First-principles data

[harmonic transition-state theory on RPBE//rev-vdW-DF2] CH₃N* → CH₃* + N* step on the Al-terminated γ-TiAl(110) slab (remark: a lower minimum than the products' lies just after the saddle): base-10 logarithm of the per-site reverse rate constant in s⁻¹ at 300 °C and unit coverages = -3.4
[HSE06-D3(BJ)//r²SCAN+rVV10] GaN(101̄0), outermost Ga atoms each bonded to one NH₂, outermost N atoms each bonded to one H, reaction N-H* + HfCl4 → N-HfCl3* + HCl (first ligand exchange), 0.99 nm² surface cell (remark: r2SCAN+rVV10 missed its lab check on barriers; a higher saddle may lie on the way): activation energy from the adsorbed state = 0.86 eV, ΔETS with reactants at infinite separation as reference = -1.80 eV, reverse reaction barrier relative to the adsorbed product state = 0.47 eV, overall barrier height, largest energy difference between any state and a later, higher one, counting desorption = 2.13 eV
[transition-state theory on PBE0-D3(BJ)] gas-phase reaction GeBr4 + H2S → GeBr3(SH) + HBr (remark: not checked against measurements; the barrier from the reactants' complex may be much higher): lg(k′/s⁻¹) at 200 °C and 100 Pa coreactant partial pressure, pseudo-first-order = -9.3, lg(k′/s⁻¹) at 300 °C and 100 Pa coreactant partial pressure, pseudo-first-order = -7.1, lg(k′/s⁻¹) at 400 °C and 100 Pa coreactant partial pressure, pseudo-first-order = -5.5
[HISS] monoclinic HfO₂, substitutional Os on the Hf site, total magnetization (μB): 3 for q = +1, 2 for q = 0 (remark: such values missed their lab check): PL FWHM (0 K, electron capture, initial charge +1) = 0.54 eV
[ωB97M-V//ωB97X-D3(BJ)] gas-phase ion-pair dissociation e⁻ + SiHFI₂ → SiFI₂⁺ + H⁻ + e⁻ (remark: not checked against measurements): thermochemical threshold at 0 K = 10.50 eV
[r²SCAN-D4//ωB97X-D3(BJ)] the product complex of the gas-phase abstraction TiCl4 + SiCl3 → TiCl3 + SiCl4, doublet (remark: not checked against measurements): enthalpy relative to the separated reactants at 298 K = -55.9 kJ/mol
[HSE06-D3(BJ)//r²SCAN+rVV10] otherwise H-covered Ge(001)-2×1 under +1.5% in-plane strain, reaction Cl* + H* → HCl(g) (recombinative desorption) at neighbouring atoms of two dimers in one row (Ge-Cl and Ge-H), 2.64 nm² surface cell (remark: not checked against measurements): reaction energy to the separated products = 2.35 eV
[HSE06 on r²SCAN geometries] InP (F4̄3m, no. 216), ordered alloy with gallium at a site fraction x = 1/8 on the indium sublattice, neutral In₇GaP₈ supercell, space group F4̄3m, (111)[112̄] shear, all other stress components relaxed (remark: on a coarse k-mesh that may miss the band edges): Eg at the highest stress reached in r2SCAN (highest filled to lowest empty state, 0 if the impurity supplies carriers) = 0.10 eV
[r²SCAN + dilute-defect thermodynamics] Al₃Ti (I4/mmm, no. 139), 0.2 at% Ti above stoichiometry, D0_22 (tI8) polymorph (remark: this method missed its lab check on diffusion in compounds): effective activation energy for Al-vacancy-mediated diffusion in the basal plane at 300 °C (formation + migration) = 2.97 eV, effective activation energy for Ti-vacancy-mediated diffusion in the basal plane at 300 °C (formation + migration) = 5.36 eV, effective activation energy for diffusion in the basal plane via the Al antisite-vacancy pair at 300 °C (formation + migration) = 8.39 eV, Q_eff for basal-plane diffusion via divacancies at 300 °C, E_f + Em = 5.55 eV, Q_eff (E_f + Em) for diffusion via Al interstitials, ⊥ c, 300 °C = 3.74 eV, Q_eff (E_f + Em) for diffusion via Ti interstitials, ⊥ c, 300 °C = 4.49 eV
[r²SCAN+rVV10//rev-vdW-DF2] TiF4 adsorbed on Si/Ti-terminated C54-TiSi2(131) (axes a < b < c) (remark: the same calculation in rev-vdW-DF2 missed its lab check on binding energies; some starts fell apart, so it may be short-lived): ΔG_ads (harmonic approximation, 200 °C, 10 Pa) = -1.65 eV, ΔG_ads (harmonic approximation, 300 °C, 10 Pa) = -1.40 eV, ΔG_ads (harmonic approximation, 400 °C, 10 Pa) = -1.15 eV
[RPBE ΔSCF on r²SCAN+rVV10 geometries] clean Cu(111), C atom (bonded to 2 H, O and C) of intact adsorbed EtOH, adsorption density 1.14 nm⁻² (remark: not checked against measurements; the hole is probably overscreened in this small cell): core-level C 1s binding-energy shift (relative to C bonded to 2 H, O and C in gaseous EtOH, after adding the adsorbate-free surface's work function) = -1.06 eV
[GGA-PBEsol] Si segregated at the Σ5 (310)[001] symmetric tilt grain boundary in bcc W, one segregated atom for every 0.79 nm² of boundary (remark: the same calculation in r2SCAN missed its lab check): minimum segregation energy over all sites, relative to a substitutional site in bulk W (negative if bound) = -0.95 eV
[HSE06 on r²SCAN geometries] amorphous indium gallium zinc oxide with an atomic ratio of In:Ga:Zn = 1:1:2, O atom (bonded to 1 Ga and 2 Zn at 1.80 to 1.95 Å), quenched structure 4, no defects (remark: such values missed their lab check; a learned potential made the glass): oxygen-17 quadrupolar coupling C_Q = 5.15 MHz
[r2SCAN meta-GGA] a-InGaZnO₄ cooled at a rate of 270 × 10¹² K/s, In atom (bonded to 5 O; 3.65 Å from the defect) at an O vacancy (charge 0; the missing O was bonded to 1 In, 1 Ga and 1 Zn; nearest metals Ga at 1.6 Å, In at 2.4 Å, Zn at 2.5 Å, Zn at 2.8 Å and In at 3.0 Å) (remark: such values missed their lab check, which had only other elements; a learned potential made the glass; it may ionize in a larger cell; the sign means little, as η is near 1): quadrupole coupling constant C_Q of ¹¹⁵In = -175 MHz, EFG tensor asymmetry = 0.92
[r²SCAN-D4//ωB97X-D3(BJ)] gas-phase ion-pair formation e⁻ + ScCl3(NHMe2) → ScCl2(NHMe2)⁺ + Cl⁻ + e⁻ (remark: not checked against measurements): thermochemical threshold at 0 K = 7.74 eV
[ωB97M-V/SMD//B3LYP-D4 with no outer waters] aqueous-phase [Fe(C₅H₉NO₂)(OH)(H₂O)₄]2+, octahedral, sextet, ligand bound by 1 carboxyl O, protonated at amine N; ligand, in any protonation state: L-prolinate: Fe partial atomic charge (IAO) = 1.90 e, intrinsic atomic orbital charge on the L-prolinate ligand = 0.29 e, IAO charge on the hydroxide ligand = -0.57 e, average IAO charge per water ligand = 0.09 e, max q_IAO(H) = 0.446 e, spin population on Fe = 4.30